Simulation summary

Zr8C2N (No. 12) by r2SCAN meta-GGA => volume 18 Å^3/atom
Zr48CoSi15 (No. 1) by DFT-LDA => mass density 6.49 g/cm3, decomposition energy (negative if stable) 32 meV per atom, N(EF) 1.01 per eV per atom
Nb2NiSi2(112) surface (No. 12), spin-unpolarized by r2SCAN meta-GGA => workfunction 4.7 eV
ordered K1.75Na0.25PbCl4 (No. 8) by r2SCAN+rVV10 => volume 30 Å^3/atom
ordered AgGa0.125Al0.875Te2 (No. 82) by HSEsol => volume 30 Å^3/atom
Ag2CdSiS4 (Pmn21) by r2SCAN meta-GGA => shear modulus G 16 GPa, Young's modulus E 45 GPa
YVO4 (I41/amd) by a search for surface states (r2SCAN) => theoretical band gap of the surface at the semilocal level 3.07 eV
Fe6CoGe (R-3m), (0001) surface by the study of adsorption in BEEF-vdW (on RPBE's structures) => σ_BEEF-vdW(ΔE_ads(O)) 0.23 eV
Ni11Ge2Se4 (No. 115) by r2SCAN+rVV10 (remark: the magnetic order is undecided) => largest local moment 0.27 μB, saturation magnetization 0.00 T, Fermi-level spin polarization magnitude 0.00 %, FM stabilisation energy against the most favourable competing order 0.0 meV per magnetic atom
Ta4ZnB(332) surface (No. 125) by r2SCAN meta-GGA => workfunction 4.4 eV
GeTe3(01-1) surface (No. 1) by r2SCAN+rVV10 => surface energy σ 0.3 J m⁻²
Ca16CuSi7O32(11-1) surface (No. 1) by r2SCAN meta-GGA => surface energy σ 1.0 J m⁻²
ZnTe (F-43m) by HSE06 with spin-orbit coupling where it matters, at 300 K => hole density-of-states effective mass (HSE06) 0.73 mₑ
Mo2Zn9Ga3 (No. 164) by r2SCAN+rVV10 => volume 16 Å^3/atom
SrZnOS(11-20) surface (No. 186) by r2SCAN meta-GGA => surface energy σ 0.7 J m⁻²
Ti4Rh4SnSb3 (No. 215) by r2SCAN meta-GGA => heat of formation -0.9 eV atom⁻¹
BaGdCuO2(BO3) (No. 100) by r2SCAN meta-GGA => mass density 6.70 g/cm3, decomposition energy (negative if stable) -3 meV per atom, atomisation energy per atom 6.07 eV atom⁻¹
litharge (PbO) by optB86b-vdW => mass density 9.11 g/cm3, decomposition energy (negative if stable) -191 meV per atom; vs experiment: density 9.35 g/cm³ (red, tetragonal (litharge), 303 K, X-ray)
Zn3Mo2O9 (No. 11) by DD-RSH-CAM with spin-orbit coupling => theoretical DD-RSH-CAM direct–fundamental gap difference Eg,dir − Eg 0.05 eV
CdZn2Te3 (No. 9) by a search for surface states (r2SCAN+rVV10) (remark: may differ on a face or cut of like energy) => theoretical extent of unoccupied surface states into the band gap 0.00 eV, theoretical in-gap extent of occupied surface states above the bulk VBM 0.00 eV, theoretical part of the energy gap Eg taken up by surface states 0.00 eV
Sr2P2O7 (Pnma) by derived from HSE06, and from the study of self-trapping (r2SCAN+rVV10, with the carrier's self-interaction removed), with any spin-orbit correction => theoretical separation of the self-trapped hole level from the CBM (any SOC correction included in the gap) 4.77 eV
NbV2C2(01-18) surface (No. 166) by r2SCAN meta-GGA => surface energy σ 2.3 J m⁻²
Cu2MgSnTe4 (I-42m), (001) surface by r2SCAN meta-GGA (remark: on (001), next to Cu and Te) => activation barrier Ea for dissociative adsorption of H2(g) calculated with the r2SCAN functional 1.742 eV, r2SCAN dissociative adsorption energy of H2 (adjacent fragments) 1.67 eV, r²SCAN transition state energy for dissociative chemisorption of H2 1.74 eV
Hg2BiI (No. 115), spin-unpolarized by r2SCAN+rVV10 => heat of formation 0.0 eV atom⁻¹